At the r2SCAN+rVV10 level, non-centrosymmetric orthorhombic Pca21 ZrO$_2$ with S on 1.56% of the anion positions (variable-cell relaxation to zero stress, Zr$_{32}$O$_{63}$S supercell) shows an average QTAIM atomic charge of Zr of 2.68 e, an average QTAIM atomic charge of O of -1.34 e and an average QTAIM atomic charge of S of -1.12 e. At the PBEsol on rescaled r2SCAN geometries level, the Cl-F pair (Cl on Mo's site and F off-centre on a vacant Mo site) in Mo (space group Im-3m) (108-site supercell, 3.09 Å apart, on lattice sites 4.46 Å apart, sharing 3 host neighbours, F beside 5 Mo) (remark: the same calculation in r2SCAN missed its lab check on indium's pairs in Cu and Ag; may include binding to the vacancy beside F; the interaction reaches far, so further shells and periodic images may matter) shows a pair binding energy (positive when binding is favorable) of -0.009 eV. According to DFT (PBEsol), Mo migration in bulk fcc Rh (remark: the same calculation in r2SCAN missed its lab check) has a Q (formation + migration) of 4.23 eV. At the ωB97M-V//r2SCAN+rVV10 with a CCSD(T) cluster correction level, the reaction H(g) + CH3* → CH4(g) (abstraction by a radical) at a surface C atom on otherwise H-covered diamond(001)-2×1 (C-H at a neighbouring site, 1.01 nm² periodic surface cell) (remark: not checked against measurements) shows a reactant adsorption energy (negative if bound) of -0.01 eV, an energy of reaction between isolated reactants and isolated products of -0.65 eV, a product-complex energy relative to the separated reactants (products adsorbed, not yet desorbed) of -0.79 eV and a desorption energy of the volatile product of 0.15 eV. According to RPBE, Mn_Si at the coincidence-site interface between C54 TiSi$_2$(001) and TiN(111) terminated by Ti (area per solute 1.38 nm², commensurate at 7:19 surface cells, twist angle of 4.2°, in-plane strains of -3.1% and -3.6% in TiN, lattice axes labelled a < b < c) (remark: the same calculation in r2SCAN missed its lab check; an idealized interface, with no sites tried inside the TiN; may depend strongly on the coverage; the host has moments that may be an artifact; the interface was relaxed in a higher electronic state; the conductor would break within itself first) has a Rice-Wang strengthening energy per solute atom (positive = strengthening, negative = embrittling), solute remaining on the TiN surface of 1.13 eV. According to PBEsol on HSE06 geometries, vanadium (V, which isn't a vacancy) on Zr's site in monoclinic ZrO2 (space group P21/c) (charge 0, spin 1/2, about C1 symmetry, nucleus: Zr with 7 O at 2.07 to 2.28 Å, 3.31 Å from the atom with the most spin) (remark: not checked against measurements) has a C$_Q$(⁹¹Zr) of -29.4 MHz. According to r2SCAN+rVV10, the band of the C-C stretch of CH bonded to two C and Ru (mixed with the skeletal bend at Ru bonded to two C and 9 Ru; the 4th highest in wavenumber of 5 such; one mode per cell) at the reacting site after the step RuCp2 → Ru(C5H5)* + C5H5* on pristine Ru(0001) (in-plane cell area of 1.0 nm²) (remark: such values missed their lab check in r2SCAN+rVV10; the product may have lower forms) has a harmonic vibrational wavenumber ν̃ of 996 cm⁻¹ and a harmonic band position after H → D exchange of 955 cm⁻¹. At the rev-vdW-DF2 level, the reaction CH4* → CH3* + H* on Al-terminated γ-TiAl(110) precovered with 10.2 CH3 per nm² (1.37 nm² cell) (remark: this method missed its lab check on clean surfaces' barriers; the surface itself rearranges; the layer rearranges into a lower form than its reference; the layer has a lower arrangement that the search missed; counts from the reactant's rearranged layer; may include a further rebuilding of the surface) shows an activation energy (E$_a$) relative to the adsorbed reactant state of 2.24 eV. At the HSE06 (relaxed in HSE06) level, interstitial hydrogen in amorphous indium silicon zinc oxide (In:Si:Zn = 3:1:2) (N = 145 atoms, sample 5, E$_F$ − E$_{CBM}$ = 0, with respect to ½H$_2$) (remark: a learned potential made the glass; not checked against measurements) shows a minimum formation energy among the sites for charge +1 of -1.09 eV and a formation energy E$_f$ at the most favorable site for charge -1, with the -1 state restricted to the hydride of 0.33 eV. At the RPBE//rev-vdW-DF2 level, the surface reaction AlH(CH3)2* + RuCl4* ⟶ AlH(CH3)2Cl* + RuCl3* on the Al/Ru-terminated RuAl(110) slab (remark: close to its periodic image, so may depend on the cell's size; the barrier may be too low, as DFT didn't follow the whole path) shows an energy barrier measured from the isolated adsorbed reactants of 1.30 eV. According to PBEsol on r2SCAN+rVV10 geometries, a t-ZrO$_2$ (101) slab in vacuum (P42/nmc, 6 cation layers) (indexed on a 3.6 × 3.6 × 5.2 Å cell, with 2 H2O taken up on each face, doped with 1 La for Zr and 1 interstitial H per 45 Å² cell, dopants in the second cation layer) (remark: the same calculation in r2SCAN+rVV10 missed its lab check) has an E$_{seg}$(La) relative to mid-slab sites (negative if the segregated site is preferred) of -0.600 eV per La. At the r2SCAN with half a core hole level, an O atom (of a hydroxyl; neighbours Zn at 2.02 Å (which has 4 O), In at 2.16 Å (5 O), In at 2.34 Å (6 O); H at 1.010 Å; 1.01 Å from the defect) at interstitial H (charge +1; as a hydroxyl; nearest metals Zn at 2.4 Å, Zn at 2.6 Å, Zn at 2.6 Å, In at 2.7 Å and In at 2.8 Å) in amorphous In-Zn oxide (In:Zn = 1:2) (remark: such values missed their lab check; a learned potential made the glass) shows a ΔE$_{onset}$ (O K-edge XAS, relative to the same atom without the defect) of 1.57 eV and an O K-edge XAS centroid shift vs. the same atom in the defect-free structure of 1.47 eV. According to DFT (r2SCAN), a Ga atom (bonded to 4 O; 3.99 Å from the defect) at interstitial H (charge -1; as a hydroxyl; nearest metals Ga at 2.4 Å, Ga at 2.8 Å, Zn at 2.8 Å, In at 2.9 Å and In at 3.1 Å) in amorphous mixed oxide of indium, gallium and zinc in the atomic proportions 2:3:1 (remark: such values missed their lab check; a learned potential made the glass; it may ionize in a larger cell; metals trap two of the electrons, and in HSE06 such forms are almost never as stable as charge +1; includes a lasting rearrangement of the glass) has a nuclear quadrupole coupling constant C_Q of ⁷¹Ga of -10.6 MHz and a η (EFG) of 0.46. According to hybrid DFT (HSE06), a Si dangling bond (backed by two Si and one O) near the interface of HfO2 on Si(001) (0.4 Å into the Si from interface 1, the upper (001) face of Si against HfO2, total charge 0, reaction: Si• + HCl → Si-Cl + H) (remark: one path at one site in one model; the released atom ends up bonded, not free; an end point may not be fully relaxed; more than one step, with one saddle converged; r2SCAN's zero-point terms may not suit the hybrids; not checked against measurements) has a saddle-point energy relative to the neutral dangling bond and HCl at infinite separation of 1.22 eV. According to harmonic transition-state theory on optB88-vdW//rev-vdW-DF2, the reaction (Cp)* → cyclo[CCHCHCHCH]* + H* on Al/Cu-terminated η2-CuAl(001) (axes b < c < a) (remark: the same calculation in rev-vdW-DF2 missed its lab check on barriers) has a log10 of the forward rate coefficient in s⁻¹ at 200 °C of -0.5, a log10 of the forward rate coefficient in s⁻¹ at 300 °C of 1.8, a log10 of the forward rate coefficient in s⁻¹ at 400 °C of 3.4 and a log10(k$_{rev}$/s⁻¹) at 300 °C, per site at unit coverages of 1.2. According to hybrid DFT (HSE06), interstitial P in GeAsSe (space group Pnna) (remark: a lower state may be missing; a charge may not be stable; this method missed its lab check) has an ε(-1/0) − E$_v$ of 1.06 eV and an E$_c$ − ε(-1/0) of 1.23 eV. At the PBEsol on HSE06 geometries level, the (Zn$_{Si}$ + Se$_{Si}$) complex in Si-I (charge +1, spin 1/2, about Cs symmetry, nucleus: Zn with 3 Si at 2.33 to 2.40 Å and 1 Se at 2.62 Å, part of the defect, 2.4 Å from the atom with the most spin) (remark: probably depends on the cell's size; the isotropic part lacks core polarization) shows a ⁶⁷Zn Fermi contact parameter a of -5.27 MHz and an axial hyperfine parameter b(⁶⁷Zn) (where A∥ = a + 2b) of 6.38 MHz. According to r2SCAN+rVV10, NH$_2$ on a GaAs(100)-(2×2) surface terminated by As-S heterodimers (molecular adsorption, coverage 0.78 nm⁻²) (remark: not checked against measurements; a bond of the surface opens) has an E$_{slab}$+ads − E$_{slab}$ − E$_{ads}$,free of -1.81 eV. At the ωB97M-V/SMD//B3LYP-D4 level, Si-N bond breaking in silicon nitride (modeled by the cluster Si(NHSiH$_3$)$_2$(NH$_2$)-NH$_2$) by an aqueous etchant of HF plus HCl (3 more waters included explicitly, 1 mol dm⁻³ etchant with its components already associated, proceeds associatively) (remark: this method missed its lab check) shows an E$_{el}$(reactant complex) − E$_{el}$(separated reactants) of -107.0 kJ/mol, a ΔE$_{elec}$ of TS1 (Si-F formation) vs. separated reactants of -99.5 kJ/mol, an electronic energy of the intermediate (IM, adduct) relative to the separated-reactant asymptote of -198.3 kJ/mol, a ΔE$_{elec}$ of the Si–N bond-breaking transition state TS2 vs. separated reactants of -138.4 kJ/mol and a ΔE$_{el}$(separated reactants → product complex) of -243.0 kJ/mol. According to hybrid DFT (HSE06), the (C$_{O}$ + C$_{O}$) complex in alpha-Al$_2$O$_3$ (charge +1, spin 1/2, about C1 symmetry, nucleus: Al with 5 O at 1.83 to 2.06 Å and 1 C at 2.09 Å, 2.09 Å from the atom with the most spin) (remark: the isotropic part lacks core polarization) has a smallest-magnitude principal value of the ²⁷Al hyperfine tensor of 124 MHz, an aluminum-27 A-tensor principal value ranked second by magnitude of 124 MHz and a largest-magnitude principal value of the ²⁷Al hyperfine tensor of 157 MHz. At the r2SCAN with semicore states level, an In atom (bonded to 5 O at 2.04 to 2.23 Å) in In$_2$O$_3$ (amorphous) (pristine, quenched model 5) (remark: such values missed their lab check, which had only other elements; a learned potential made the glass) shows a ¹¹⁵In quadrupolar coupling constant C_Q of 256 MHz. At the rev-vdW-DF2 level, the band of the symmetric N-C stretch of CH2 bonded to C and N (mixed with the Si-N stretch of N bonded to two C and Si; C-C stretch of CH3 bonded to C; one mode per cell) at the reacting site after the step O-H* + SiMe3(NEt2) → O-SiMe2(NEt2)* + CH4 on (101)-oriented alpha-cristobalite SiO$_2$ with 4.9 Q3 Si-OH surface sites per nm² (in-plane cell area of 1.6 nm²) (remark: not checked against measurements; the product may have lower forms) shows a per-cell infrared absorption intensity for light polarized normal to the surface of 0.1 km/mol. According to RPBE ΔSCF on r2SCAN+rVV10 geometries, a surface Cu atom (bonded to 8 Cu, and to N of the adsorbate; 0.1 Å above the adsorbate-free surface's top heavy atom; one of 3 alike) beside intact adsorbed N2O on bare Cu(100) surface (adsorbed at a surface density of 0.99 × 10¹⁴ per cm²) (remark: at best metastable, as a reacted form is lower) has a Cu 2p3/2 core-level binding energy relative to E$_F$ (calibrated against one experimental peak) of 932.46 eV and a Cu 2p3/2 CLS relative to the substrate component of -0.35 eV. According to PBEsol ΔSCF on r2SCAN+rVV10 geometries, an O atom (bonded to C, and to 2 W of the surface) of intact adsorbed CF3COOH on bare W(110) surface (adsorbed at a surface density of 0.88 × 10¹⁴ per cm²) (remark: not checked against measurements) has a ΔBE(O 1s) vs. O bonded to C in CF$_3$COOH(g) (adsorbate-free surface work function Φ added) of -2.64 eV. At the r2SCAN with HSE06 band edges + a polaron self-interaction correction level, Cd$_{Ge}$ in alpha-quartz GeO$_2$ (using elemental reference phases for the atomic chemical potentials) (remark: not converged with the cell's size; not checked against measurements) shows an energy of defect formation with the Fermi level at the gap centre of 5.89 eV and a preferred defect charge q with the electron chemical potential at mid-gap of -1 e. At the r2SCAN ΔSCF on r2SCAN+rVV10 geometries level, a Si atom (bonded to C and 3 Cl, and to O of the surface) of intact adsorbed SiMeCl3 on hydroxylated m-HfO$_2$($\bar{1}$11) slab with 2.3 singly coordinated and 2.3 bridge-bonded OH groups per nm² of surface (adsorbed at a surface density of 0.76 × 10¹⁴ per cm²) (remark: not checked against measurements; at best metastable, as a reacted form is lower) shows a core-level Si 2p3/2 binding-energy shift (relative to Si bonded to C and 3 Cl in gaseous SiMeCl3) of -1.01 eV, an initial-state part of the Si 2p3/2 shift (relative to Si bonded to C and 3 Cl in gaseous SiMeCl3) of 0.20 eV and a final-state (screening) part of the Si 2p3/2 shift (relative to Si bonded to C and 3 Cl in gaseous SiMeCl3) of -1.21 eV. At the PBEsol ΔSCF on r2SCAN+rVV10 geometries level, a C atom (bonded to H and C, and to O of the surface) of intact adsorbed C2H2 on Ir(111)-(2×2) with 0.25 ML of O in fcc sites (adsorbed at a surface density of 0.98 × 10¹⁴ per cm²) (remark: a bond of the surface opens) shows a C 1s core-level binding energy relative to E$_F$ (calibrated against one experimental peak) of 285.09 eV. At the PBEsol on HSE06 geometries level, substitutional vanadium on the Si site neighboring substitutional P on the Si site in 4H-SiC (space group P6$_3$mc, No. 186) (4H polytype, charge +1, spin 1/2, on the quasi-cubic site of Si and the quasi-cubic site of Si, about C1 symmetry, nucleus: Si with 4 C at 1.87 to 1.89 Å, 3.15 Å from the atom with the most spin) (remark: the isotropic part lacks core polarization) shows a ²⁹Si a$_{iso}$ of -36.3 MHz and a ²⁹Si anisotropic HFCC A$_{aniso}$ (A∥ = A$_{iso}$ + 2A_aniso) of -1.96 MHz. At the hybrid DFT (HSE06) level, C$_{i}$ in diamond-cubic Ge (space group Fd$\bar{3}$m, No. 227) (at the measured lattice, charge +1, spin 1/2, about C2v symmetry, nucleus: Ge with 1 C at 1.95 Å and 3 Ge at 2.43 to 2.55 Å, 1.95 Å from the atom with the most spin, mean of 2 alike) shows a net unpaired spin inside the atomic Voronoi polyhedron of -0.005 electrons, a PAW-sphere s spin population of the atom of -0.004 electrons, a l = 1 component of the spin population in the atom's PAW sphere of -0.018 electrons and a d contribution to the site's PAW-sphere spin magnetisation of 0.011 electrons. At the r2SCAN+rVV10 level, a surface Cu atom (bonded to H and O, and to 2 Si of the adsorbate; 0.1 Å below the adsorbate-free surface's top heavy atom) beside reacted Si2H6 (split into SiH3 (on Cu and O) and SiH3 (on Cu)) on clean Cu$_2$O(111) slab (adsorbed at a surface density of 0.81 × 10¹⁴ per cm²) (remark: another termination may be more stable; the surface is metastable, as it has a lower form; includes a rearrangement of the slab; other products may be lower) shows a length of the Cu–H bond of 1.82 Å, a length of the Cu–O bond of 1.92 Å, a d$_{min}$(Cu_surf–Si_ads) of 2.34 Å and a longest surface–adsorbate Cu–Si bond of 2.75 Å. At the ωB97X-D3(BJ) level, gaseous NbCl5(OMe2)⁺ (doublet, cation of: pentachloro(dimethyl ether)niobium) shows an E$_{ZPE}$ of 2.458 eV. At the TASK on r2SCAN geometries level, substitutionally Ge-doped Zn$_2$SnO$_4$ (P$_{4122}$) (12.5% of Zn sites, 3.1×10²¹ cm⁻³) (periodic supercell, dopant charge state q = 0, site next to 4 O, undoped r2SCAN cell parameters, site point group 2, SOC not included) (remark: not checked against measurements; another form is close in energy, and other methods may prefer it) shows a calculated average energy of the Ge s in-gap band measured from the valence-band maximum of 2.16 eV, a calculated bottom of the Ge s level in the gap, above the valence band edge of 1.39 eV, a calculated Ge s gap-band top above the valence-band top of 2.64 eV, a filling of the Ge s level in the gap of 100 % and a projected weight on Ge of the Ge s-orbital gap state of 32 %.